At the GW (G₀W₀@PBE) level, BeCl<sub>2</sub> in #164 (+1.6% uniaxial strain along [1-100], other dimensions held) shows a calculated band-gap energy of 8.0 eV. According to revPBE, Ga<sub>2</sub>PN in #115 has a calculated band-gap energy of 0.0 eV. According to r²SCAN, VTi<sub>3</sub>Si<sub>2</sub>Ge<sub>2</sub> in #6 (on the lattice of HfTi3Si2Ge2) has a calculated band-gap energy of 0.0 eV. At the GW (G₀W₀@PBE) level, BC<sub>2</sub>N in #25 (+1.5% uniaxial strain along [010]) shows a calculated band-gap energy of 3.0 eV. In experiments on unstrained BC2N (phase not stated), the band gap is 2.0 eV.